DFT results

Fm$\bar{3}$m LaH$_{2}$ (111)/Fm$\bar{3}$m LiF (100) interface by r²SCAN+rVV10 -> shortest distance across the interface 2.10 Å, interface dipole potential 0.678 eV
Zr$_{18}$Mo$_{8}$B$_{3}$ in C2/m by r2SCAN meta-GGA -> crystal density 7.23 g/cm3, energy above the convex hull of competing phases 70 meV atom⁻¹, cohesion energy 5.87 eV atom⁻¹, DOS at the Fermi level 0.74 per eV per atom
Cmc2$_{1}$ Si$_{2}$N$_{2}$O (010) covered by I$\bar{4}$2d SiO$_{2}$ (101) by r²SCAN+rVV10 with HSE06 band edges -> barrier height for holes going from SiO$_{2}$ to Si$_{2}$N$_{2}$O -1.54 eV, barrier height for electrons going from Si$_{2}$N$_{2}$O to SiO$_{2}$ -0.359 eV
R$\bar{3}$m Ca$_{2}$Pt$_{3}$O$_{8}$ (0001) covered by R$\bar{3}$ CrCl$_{3}$ (0001) by r²SCAN+rVV10 with HSE06 band edges -> barrier height for holes going from CrCl$_{3}$ to Ca$_{2}$Pt$_{3}$O$_{8}$ -1.95 eV, barrier height for electrons going from Ca$_{2}$Pt$_{3}$O$_{8}$ to CrCl$_{3}$ -1.00 eV
Si0.25Ge0.75/Si0.9375Ge0.0625 on Si0.75Ge0.25(001) by HSE06+SOC -> barrier height for electrons going from Si$_{0.25}$Ge$_{0.75}$ to Si$_{0.9375}$Ge$_{0.0625}$ -0.381 eV, barrier height for holes going from Si$_{0.25}$Ge$_{0.75}$ to Si$_{0.9375}$Ge$_{0.0625}$ 0.631 eV, theoretical bandgap of Si$_{0.25}$Ge$_{0.75}$ 0.728 eV, theoretical bandgap of Si$_{0.9375}$Ge$_{0.0625}$ 0.978 eV
amorphous SiO2/HfO2 with an oxide layer of 50% Ba and 50% Ge by r2SCAN meta-GGA (remark: a learned potential made the glass) -> increase in stack thickness 2.87 Å, per-cation energy referenced to the corresponding crystalline oxide -0.887 eV
P42/mnm SnO2(100) on P42/nmc HfO2(001) by r²SCAN+rVV10 -> W$_{sep}$ 1.98 J/m^2, shortest distance across the interface 1.99 Å, interface dipole potential 0.470 eV
Cd28O5S23 in P-4m2 by r²SCAN+rVV10 -> ΔH$_{f}$ -0.84 eV atom⁻¹
P3$_{1}$21 BeF$_{2}$ (10$\bar{1}$1) covered by Cmce BaB$_{2}$Se$_{6}$ (001) by r²SCAN+rVV10 with HSE06 band edges -> barrier height for holes going from BaB$_{2}$Se$_{6}$ to BeF$_{2}$ 6.31 eV, barrier height for electrons going from BeF$_{2}$ to BaB$_{2}$Se$_{6}$ -2.17 eV
amorphous AlTmO3 on GaN by r²SCAN with hybrid band edges (remark: a learned potential made the glass; this method failed a lab check: barrier for electrons; 4f levels left out) -> conduction band offset (CBO, barrier for electrons) 1.98 eV
Ti$_{4}$Ta$_{9}$V$_{5}$Ge$_{6}$C$_{12}$ in P3m1 by r2SCAN meta-GGA (remark: the magnetic order is undecided) -> magnetic moment 0.07 μ_B/atom
Pd (001)/ZrSiO$_{4}$ (100) by r²SCAN+rVV10 with HSE06 band edges -> Schottky barrier to the conduction band 2.45 eV
Pm-3m KZnF3(100) on I4mm BaSrTi2O6(110) [perovskite (100)] by r²SCAN+rVV10 with HSE06 band edges -> barrier height for holes going from KZnF$_{3}$ to BaSrTi$_{2}$O$_{6}$ -2.03 eV, barrier height for electrons going from BaSrTi$_{2}$O$_{6}$ to KZnF$_{3}$ 1.05 eV
P63/mmc BN(0001) on F-43m GaSb(110) by r²SCAN+rVV10 with HSE06 band edges -> barrier height for holes going from BN to GaSb -2.12 eV, barrier height for electrons going from GaSb to BN 2.78 eV
Sc3InB4 in P-6m2 by r2SCAN meta-GGA -> ΔH$_{f}$ -0.77 eV atom⁻¹
Be$_{5}$Zn$_{7}$AsP$_{7}$ in P$\bar{4}$m2 by r2SCAN meta-GGA -> misfit strain for the best symmetry-preserving match to Si(001) 0.0 %, smallest commensurate supercell area on Si(001) with at most 2% strain 59 Å², misfit strain for the best simple symmetry-preserving match to Si(001) 0.0 %, lattice mismatch strain with Si(001) at the best simple match 0.0 %
P6$_{3}$/mcm Zr$_{5}$Ge$_{3}$ (10$\bar{1}$0)/Fm$\bar{3}$m LiBr (100) interface by r²SCAN+rVV10 (remark: this method failed a lab check: work of separation) -> W$_{sep}$ 0.795 J/m^2
Im-3m Mo(111) on Pnma GeSe(100) by r²SCAN+rVV10 with HSE06 band edges (remark: this method failed a lab check: a barrier's change between two metals on one substrate) -> Schottky barrier to the conduction band 0.476 eV, Schottky barrier to the valence band 0.856 eV
Pnma YF$_{3}$ (101)/R$\bar{3}$m Ba$_{2}$NF (0001) interface by r²SCAN+rVV10 -> W$_{sep}$ 1.09 J/m^2, shortest distance across the interface 2.13 Å, interface dipole potential 0.440 eV
NiGe/BeTe (110) metal-semiconductor junction by r²SCAN with HSE06 band edges (remark: this method failed a lab check: a barrier's change between two contacts on one III–V crystal; this method failed a lab check: a barrier's change between two nitrides or other such compounds on Si or Ge) -> Schottky barrier to the conduction band 1.76 eV, Schottky barrier to the valence band 0.648 eV
Ta (110)/LaScO$_{3}$ (001) by r²SCAN+rVV10 -> interfacial distance 1.85 Å
R-3m Pt3Te4(0001) on P-3m1 CaO2H2(0001) by r²SCAN+rVV10 (remark: this method failed a lab check: work of separation) -> W$_{sep}$ 0.243 J/m^2
Fm$\bar{3}$m LiI (110)/P$\bar{6}$2m SrP (10$\bar{1}$0) interface by r²SCAN+rVV10 -> W$_{sep}$ 0.691 J/m^2, shortest distance across the interface 2.41 Å, interface dipole potential 0.425 eV
YCuO$_{3}$ in Pbcm, compare: mixture by DFT-LDA -> V$_{0}$ (LDA) 11.53 Å3/atom, energy of formation ΔE$_{f}$ (DFT-LDA) -2.386 eV atom⁻¹